Computed values

| Formula | Case | Theory | Remark | log10 of the uptake rate ratio of Ru(0001) to Al2O3 at 150 °C |
|---|---|---|---|---|
| pair of bare Ru(0001) and, as its reference, amorphous Al2O3 with 7.2 OH/nm² | initial uptake of bis(ethylcyclopentadienyl)ruthenium after the inhibitor bis(dimethylamino)dimethylsilane (100 Pa; a layer with a one-molecule gap in each cell wherever it stays), precursor at 10 Pa | transition-state theory on r²SCAN+rVV10 (no better than guessing on published processes) | this method missed its lab check on sticking probabilities; first steps on ideal surfaces, not a film's selectivity; one patch of a glass that a learned potential made; the slab has a lower form; this approach missed its lab check on selectivity; uptake on Ru(0001) may be too high | 16.9 |